| compound | symmetry | method | coherence length without defects [nm] | product of λ and the phonons' mean square energy [meV²] | London penetration depth without defects [nm] | logarithmic mean energy of the phonons that couple [meV] |
|---|---|---|---|---|---|---|
| CaBeSi | P-6m2 | DFT-PBEsol | 1422 | 555 | 64 | 28.6 |